Computed values

Au1 C1 La3 in P2$_{1}$/m
functional: r²SCAN
ε$_{1}$ at 633 nm: 1.1
imaginary part of the dielectric function at 633 nm: 14

Gd3 In1 in Pm$\bar{3}$m
functional: r²SCAN
ε$_{1}$ at 633 nm: -5.9
imaginary part of the dielectric function at 633 nm: 17

Au2 Ga3 Sr1 in C2/m
functional: r²SCAN
ε$_{1}$ at 633 nm: -11
imaginary part of the dielectric function at 633 nm: 16

Ga2 Mg3 Pt1 Y3 in P$\bar{6}$2m
functional: r²SCAN
ε$_{1}$ at 633 nm: -3.5
imaginary part of the dielectric function at 633 nm: 24

CsCl-type YbIr
functional: r²SCAN
ε$_{1}$ at 633 nm: -8.5
imaginary part of the dielectric function at 633 nm: 12

La1 Nb6 Sn6 in P6/mmm
functional: r²SCAN
ε$_{1}$ at 633 nm: 2.5
imaginary part of the dielectric function at 633 nm: 19

Cl5 La4 P1 in C2/m
functional: r2SCAN+rVV10
ε$_{1}$ at 633 nm: -0.85
imaginary part of the dielectric function at 633 nm: 4.7

As1 La1 Pd1 in P$\bar{6}$m2
functional: r²SCAN
ε$_{1}$ at 633 nm: 8.9
imaginary part of the dielectric function at 633 nm: 26

Y2Ti2Ge2C in I4/mmm
functional: r²SCAN
ε$_{1}$ at 633 nm: 7.9
imaginary part of the dielectric function at 633 nm: 19

ZrNb4Mo5 in P4/mmm
functional: r²SCAN
ε$_{1}$ at 633 nm: -4.4
imaginary part of the dielectric function at 633 nm: 21

C1 O1 Zr6 in R32
functional: r²SCAN
ε$_{1}$ at 633 nm: 1.4
imaginary part of the dielectric function at 633 nm: 20

La2 Mg1 P4 Rh3 in P$\bar{4}$m2
functional: r²SCAN
ε$_{1}$ at 633 nm: 2.5
imaginary part of the dielectric function at 633 nm: 11